Calculated properties

We ran r2SCAN+D3 on beta-FeB and found that its formation energy is -0.27 eV per atom. Experimentally, it has a formation enthalpy of -71.1 kJ/mol (298 K).
When Ba2YInSe5 (space group No. 36) is calculated with HSEsol, the formation energy is -1.88 eV per atom.